Calculations on Mg substituting for Na in NaBiF6 (space group R-3) (1 in 4) with r2SCAN (remark: doubtful) yield a substitution energy E_sub of -2.5 eV. Calculations on Zr_Ta in TaCoNiAl (space group No. 216) (1-in-8 replacement) with LDA (remark: doubtful: it includes the strain energy of another functional's geometry) yield a substitution energy E_sub of -0.6 eV. With LDA, we obtain for Bi substituting for Al in fluorite-type PtAl2 (space group Fm-3m) (1 in 16) a density of electronic states g(E) within roughly 0.4 eV on either side of the Fermi level of 0.388 states/eV per atom. With HSE06, we obtain for V_Cd⁰ (site 4 of 5) in Pb3Cd5S6Te2 (space group No. 8) (supercell size: 32 atoms, reference: pure elements) a defect formation energy of 1.7 eV.